[RPBE ΔSCF on r2SCAN+rVV10 geometries] clean (0001) surface of ruthenium, C atom (in C5H7CuO2; bonded to 3 H and C; C-C 1.51 Å) of the adsorbed product of the step Cu(acac)2 → Cu(acac)* + acac*, surface coverage 0.99 nm⁻² (remark: not checked against measurements; the product may have lower forms): ΔBE(C 1s) vs. C bonded to 4 H in gas-phase CH₄, after adding the work function Φ of the adsorbate-free surface = -1.17 eV
[r2SCAN ΔSCF] alpha-quartz SiO2 (P3221), C on Si's site next to P on Si's site, charge +1, atom: C with 3 O at 1.28 to 1.29 Å, part of the defect (remark: such values missed their lab check): C 1s core-level shift with respect to C_Si in the 0 charge state = 0.95 eV, C 1s BE shift due to initial-state effects, relative to the C-on-Si defect at q = 0 = 1.07 eV, final-state component of the C 1s CLS (vs. C_Si with q = 0) = -0.12 eV
[r2SCAN ΔSCF on r2SCAN+rVV10 geometries] bare RuAl (110) substrate, C atom (bonded to H and 2 C, and to Ru of the surface; one of 2 alike) of intact adsorbed (benzene)(1,3-cyclohexadiene)ruthenium, surface coverage 1.00 nm⁻² (remark: not checked against measurements; partly dissociated, with a bond stretched by over 18%; at best metastable, as a reacted form is lower): core-level C 1s binding-energy shift (relative to C bonded to H, 2 C and Ru in gaseous Ru(C6H6)(chd), 1.41, 1.42 and 2.24 Å from its heavy neighbours, after adding the adsorbate-free surface's work function) = -1.33 eV, initial-state part of the C 1s shift (relative to C bonded to H, 2 C and Ru in gaseous Ru(C6H6)(chd), 1.41, 1.42 and 2.24 Å from its heavy neighbours, after adding the adsorbate-free surface's work function) = 0.96 eV, final-state (screening) part of the C 1s shift (relative to C bonded to H, 2 C and Ru in gaseous Ru(C6H6)(chd), 1.41, 1.42 and 2.24 Å from its heavy neighbours, after adding the adsorbate-free surface's work function) = -2.29 eV
[r2SCAN ΔSCF on r2SCAN+rVV10 geometries] β-Si3N4(0001) with 6.0 NH2 and 6.0 NH per nm², C atom (in C5H13O2Si; bonded to 2 H and 2 C) of the adsorbed product of the step N-H* + Si(nPr)(OMe)3 → N-Si(nPr)(OMe)2* + MeOH, coverage 0.67 per nm² (remark: not checked against measurements; the product may have lower forms): core-level C 1s binding-energy shift (relative to C bonded to 2 H and 2 C in gaseous Si(nPr)(OMe)3) = -1.33 eV, initial-state part of the C 1s shift (relative to C bonded to 2 H and 2 C in gaseous Si(nPr)(OMe)3) = -0.42 eV, final-state (screening) part of the C 1s shift (relative to C bonded to 2 H and 2 C in gaseous Si(nPr)(OMe)3) = -0.91 eV
[HSE06 ΔSCF on r2SCAN+rVV10 geometries] clean a-InGaZnO₄ slab, C atom (in CH3Al; bonded to 3 H and Al) of the adsorbed product of the step AlMe2* → AlMe* + Me* (earlier: AlMe3 monomer dissociates at its bond to Me), surface coverage 0.86 nm⁻² (remark: not checked against measurements; one small patch, and a learned potential made the glass; the product may have lower forms): ΔEB(C 1s) relative to gaseous Me3Al (reference C bound to 3 H and Al) = 0.07 eV
[PBEsol ΔSCF on r2SCAN+rVV10 geometries] bare CoSi2(111), ending in a Si-Co-Si trilayer, C atom (bonded to 2 H, and to Si and Co of the surface) of intact adsorbed CH2, coverage 0.91 per nm² (remark: not checked against measurements): ΔBE(C 1s) vs. C bonded to 4 H in gas-phase CH₄, after adding the work function Φ of the adsorbate-free surface = -2.98 eV
[HSE06 ΔSCF on r2SCAN+rVV10 geometries] pristine p(2×2)-reconstructed Si(100) with buckled dimers, C atom (bonded to 2 H, N and C; one of 2 alike) of intact adsorbed HNEt2, surface coverage 0.85 nm⁻² (remark: not checked against measurements): core-level C 1s binding-energy shift (relative to C bonded to 2 H, N and C in gaseous HNEt2) = 0.25 eV
[HSE06 ΔSCF] SiO₂ layer on the 4H-SiC(11̄00) surface, C atom (bonded to 3 Si at 1.79 Å; 0.0 Å from the defect's centre; 1.2 Å into the 4H-SiC from the interface) at a C dangling bond (backed by three Si) (charge -1; 1.2 Å into the 4H-SiC from the interface) in a stack (remark: atoms' shifts narrowly missed their lab check; one small model of the interface): C 1s BE shift (reference: mean peak position inside defect-free 4H-SiC) = -2.17 eV